{"formula": "Ba2CrO3F", "sg": "#129", "xc": "r2SCAN+rVV10", "electron effective mass m* [mₑ]": 0.66}
{"formula": "Co2NiCu3", "sg": "P3m1", "xc": "MS0", "DOS within ~0.2 eV of EF [states/eV per atom]": 0.496, "spin polarisation in the vicinity of the Fermi level [%]": -36.25, "max. atomic spin moment ms [Bohr magnetons]": 1.878}
{"formula": "SrIr2B2", "sg": "#70", "case": "Al on the B site (Al(B)), substituted fraction x = 1/12", "xc": "r²SCAN", "substitution energy [eV]": 0.68}
{"formula": "tetragonal VIr", "case": "Ni on the Ir site (Ni(Ir)), substituted fraction x = 1/16", "xc": "optB86b-vdW", "remark": "doubtful: it includes the strain energy of another functional's geometry", "substitution energy [eV]": 0.55}
{"formula": "Hf2Nb4CN5", "sg": "#156", "case": "neutral Hf vacancy defect (v(Hf)) (next to 6 N), supercell size: 48 atoms, reference: pure elements", "xc": "MACE-MPA-0 (machine-learned potential)", "formation enthalpy [eV]": 3.08}
{"formula": "ZrNi2Si2", "sg": "I4/mmm", "case": "(100) surface, 9.3 Å film", "xc": "HSE06", "remark": "doubtful: it includes the strain energy of another functional's geometry", "surface energy per unit area [J/m²]": 2.48}
{"formula": "Pd6Au5Al(001) surface", "sg": "#71", "case": "slab thickness = 18.7 Å", "xc": "HSE06", "DOS within ~0.2 eV of EF [states/eV per atom]": 0.204}
{"formula": "TiAlN", "sg": "I-4m2", "case": "Cr substituting for Ti, 1 in 10", "xc": "r²SCAN", "DOS within ~0.4 eV of EF [states/eV per atom]": 0.450, "spin polarisation in the vicinity of the Fermi level [%]": 0.59, "total spin moment per cell [Bohr magnetons]": 0.715, "max. atomic spin moment ms [Bohr magnetons]": 2.381}
{"formula": "PtCu2(11-20) surface", "sg": "#164", "case": "slab thickness = 8.0 Å", "xc": "PET-OMat-S (machine-learned potential)", "surface energy per unit area [J/m²]": 1.80}
{"formula": "Si7C3", "sg": "Cm", "case": "Sb substituting for Si (site 4 of 7), 1 in 21", "xc": "r2SCAN+D3(BJ)-ATM", "remark": "doubtful: it includes the strain energy of another functional's geometry", "substitution energy [eV]": 1.61}
{"formula": "Sn4Cd3HgS8", "sg": "#164", "xc": "PET-OMat-S (machine-learned potential)", "remark": "doubtful: the cell and its end members may not have kept one structure", "mixing energy relative to SnHgS2 and SnCdS2 in the P-3m1 structure [meV per atom]": 161.7}
{"formula": "Sr2RuGa6", "sg": "#147", "case": "Sn on the Ga site (Sn(Ga)), substituted fraction x = 1/18", "xc": "HSE06", "DOS within ~0.4 eV of EF [states/eV per atom]": 0.320}
{"formula": "V2MnRu3", "sg": "P4/mmm", "case": "(110) surface, 8.5 Å film", "xc": "r²SCAN", "remark": "not the ground state; doubtful", "DOS within ~0.2 eV of EF [states/eV per atom]": 0.805, "spin polarisation in the vicinity of the Fermi level [%]": 6.35, "max. atomic spin moment ms [Bohr magnetons]": 4.172}
{"formula": "LaZn5Ga2", "sg": "#71", "xc": "MACE-MPA-0 (machine-learned potential)", "ΔHf [eV per atom]": -0.30}
{"formula": "Hf2ZrTaS8", "sg": "#12", "case": "2D slab, 1L", "xc": "MACE-MPA-0 (machine-learned potential)", "remark": "doubtful: it includes the strain energy of another functional's geometry", "ΔHf [eV per atom]": -1.42}
{"formula": "LaIr3Pt2", "sg": "#191", "case": "neutral La vacancy defect (v(La)), supercell size: 36 atoms", "xc": "r²SCAN", "DOS within ~0.4 eV of EF [states/eV per atom]": 0.848}
{"formula": "Hf4InGaN2", "sg": "#187", "xc": "HSE06", "calculated energy band gap [eV]": 0.00}
{"formula": "RhAl3", "sg": "P63/mmc", "case": "(0001) surface, 7.7 Å film", "xc": "GGA-PBEsol", "work function Φ [eV]": 3.75}
{"formula": "GdO2", "sg": "#12", "xc": "RS-DDH", "calculated largest spacing between adjacent energy levels near the Fermi level [eV]": 5.873, "calculated gap between the highest occupied and lowest unoccupied levels [eV]": 5.873, "max. atomic spin moment ms [Bohr magnetons]": 6.841}
{"formula": "Cs2AuCdO(010) surface", "sg": "#11", "case": "slab thickness = 4.9 Å", "xc": "HSEsol", "calculated smallest valence-to-conduction band gap at the same k-point [eV]": 1.637}
{"formula": "La2Ni3Ga2", "sg": "#11", "case": "neutral Ni on the Ga site (Ni(Ga)), supercell size: 28 atoms, reference: pure elements", "xc": "GGA-PBEsol", "formation enthalpy [eV]": 0.93}
{"formula": "LaNi6Ge4", "sg": "#187", "case": "neutral Ge vacancy defect (v(Ge)) (10-fold site), supercell size: 33 atoms, reference: pure elements", "xc": "LDA", "remark": "doubtful: it includes the strain energy of another functional's geometry", "formation enthalpy [eV]": 2.51}
{"formula": "CeIrAlH2", "sg": "#194", "case": "neutral H vacancy defect (v(H)), supercell size: 30 atoms, reference: pure elements", "xc": "MACE-MPA-0 (machine-learned potential)", "formation enthalpy [eV]": 0.89}
{"formula": "MgPd6Ag5", "sg": "#12", "xc": "r2SCAN+D3(BJ)", "DOS within ~0.4 eV of EF [states/eV per atom]": 0.392}
{"formula": "La2Cu2O5", "sg": "#8", "case": "Cl on the O site (Cl(O)) (5-fold site), substituted fraction x = 1/20", "xc": "GGA-PBEsol", "substitution energy [eV]": 0.70}
{"formula": "Pd8Au3", "case": "(100) film, about 8 Å thick ({510} on the underlying cubic axes), with Ag for the outermost Pd", "xc": "HSEsol", "DOS within ~0.2 eV of EF [states/eV per atom]": 0.523}
{"formula": "Nb10Si6C", "sg": "#162", "case": "neutral Nb vacancy defect (v(Nb)) (site 3 of 3), supercell size: 34 atoms", "xc": "HSE06", "DOS within ~0.4 eV of EF [states/eV per atom]": 0.356}
{"formula": "RbIn5S8", "sg": "#12", "case": "As on the S site (As(S)) (site 2 of 4), with 12.5% arsenic", "xc": "r²SCAN", "remark": "doubtful: the moment doesn't fit the electron count, so bands are partly filled on this k-mesh", "total spin moment per cell [Bohr magnetons]": 0.714, "max. atomic spin moment ms [Bohr magnetons]": 0.303}
{"formula": "VBr2I", "sg": "#63", "case": "Se on the Br site (Se(Br)), substituted fraction x = 1/16", "xc": "HSE06+D3(BJ)", "total spin moment per cell [Bohr magnetons]": 15, "max. atomic spin moment ms [Bohr magnetons]": 1.935}
{"formula": "Ti3Co5Al2(110) surface", "sg": "#123", "case": "slab thickness = 4.1 Å", "xc": "GGA-PBEsol", "total magnetic moment per atom [μB per atom]": 0.00}
{"formula": "Ba2Sr6Ca", "sg": "C2/m", "case": "(100) surface, 6.2 Å film", "xc": "GGA-PBEsol", "work function Φ [eV]": 2.52}
{"formula": "La3Al4Ge2", "sg": "#12", "xc": "GGA-PBEsol", "remark": "without LO-TO splitting", "highest phonon wavenumber at q = 0 (without LO–TO splitting) [cm-1]": 422}